| Formula | System | Theory | Remark | E_B (bound if positive) relative to 2 separate interstitial H atoms at 4.1 Å in a-Al2O3, for E_F = E_CBM(a-InGa3Zn2O8) [eV] |
|---|---|---|---|---|
| V_O with 2 added H near the a-Al2O3/a-InGa3Zn2O8 interface | a-Al2O3 side of interface 1, d = 5.2 Å | r2SCAN | one site in one model; a lower structure may be missing; not checked against measurements | 0.69 |